Calculated properties

We ran DFT-r2SCAN on Hg2Cd2S3Se (P3m1) and found that its formation energy from the elements is -0.5 eV/atom. When CsK (Pm-3m) (-3% biaxial strain in the (001) plane, other dimensions held) is calculated with DFT-r2SCAN, the min. optical phonon freq. at Γ (imag. as negative) is 54.72 cm-1. We ran DFT-PBEsol on SrCaAsCl (Pmmm) and found that its Hill shear modulus is 27.08 GPa, its Hill Young's modulus E_H is 66.08 GPa, its Poisson's ratio (Hill) is 0.220, its aggregate compressional wave velocity V_P is 4.586 km/s, its transverse wave speed c_T in a polycrystalline solid is 2.747 km/s and its Debye temperature from elastic constants is 299.6 K. We ran DFT-r2SCAN on indium gallium phosphide (In3GaP4) (R3m) and found that its min. optical phonon freq. at Γ (imag. as negative) is 46.89 cm-1. We ran PET-MAD-S 1.6 (machine-learned potential) on Sn4S7Se (R3m) (+1.5% axial strain in the [1-100] direction) and found that its atomic volume is 24 A^3/atom. We ran PBE+U on cubic LiWO3 (Pm-3m) (remark: doubtful) and found that its density of states within about 0.2 eV of the Fermi energy is 0.202 states/eV per atom. We ran PET-OMat-S (machine-learned potential) on VGeSi (I4mm) (remark: without LO-TO splitting) and found that its highest Γ-point phonon frequency is 311 cm-1. We ran DFT-PBEsol on MnFePtNi intermetallic (Pmmm) (+2% equibiaxial strain in (100), other strain components zero) (remark: not the ground state) and found that its density of states within about 0.2 eV of the Fermi energy is 1.240 states/eV per atom, its spin polarization near the Fermi level is 9.89 %, its maximum local spin moment is 2.882 μ_B, its strain energy per atom is 11.34 meV atom⁻¹ and its average in-plane stress (tensile positive) is 6.626 GPa. When an ultrathin sheet of cupric iodide (CuI2) is calculated with DFT-PBEsol, the workfunction is 5.7 eV. We ran DFT-PBEsol on 2H-elemental silver and found that its density of states within about 0.2 eV of the Fermi energy is 0.292 states/eV per atom and its average v_F is 12.72 10⁵ m/s. We ran DFT-PBE on KMo3Se3 (P63/m) (on the lattice of KMo3S3) and found that its calculated bandgap energy is 0.0 eV. We ran CHGNet 0.3.0 (machine-learned potential) on hafnium zirconium titanium oxide (HfZrTiO6) (P3m1) (remark: without LO-TO splitting) and found that its highest Γ-point phonon frequency is 625 cm-1. We ran HSE06@PBE on kyawthuite (BiSbO4) (C2/c) (+1% biaxial strain in the (001) plane) (remark: doubtful: the k-points may have missed a band edge, or a crossing of bands) and found that its calculated direct band gap is 4.327 eV. When Ti3AlN4 (P3m1) is calculated with DFT-r2SCAN, the density of states within about 0.2 eV of the Fermi energy is 0.563 states/eV per atom. When potassium yttrium tin oxide (KYSn2O6) (Amm2) (input structure: Amm2 (No. 38)) is calculated with AM05, the calculated bandgap energy is 1.4 eV. We ran GW (G₀W₀@PBEsol) on Sn2S3Se (P3m1) and found that its calculated bandgap energy is 1.2 eV.